Simulation summary

an antiparallel bilayer of SnS2 with its upper layer shifted 5/12 of the cell's long diagonal from AbC CbA stacking (under a vertical pressure of 1 GPa, sites lettered from the bottom, anions in capitals, AbC AcB is at 1/3) was studied in r²SCAN+rVV10 (remark: not checked against measurements), where its enthalpy relative to the AbC AcB stacking configuration equals 14.46 meV per unit cell, its vertical distance between the nearest atomic planes of adjacent layers equals 2.966 Å and its Δφ (electrostatic potential in vacuum, above minus below) equals 9.8 mV.